DFT results

Within PBEsol+D3, cubic perovskite BiAlO3 [Pm-3m] (at 8 GPa) is found to have a calculated bandgap of 1.50 eV. GeSi₃C₃Sn [P3m1] (+2% equibiaxial strain in (0001), other strain components zero) was studied in rev-vdW-DF2, where its calculated bandgap equals 0.00 eV.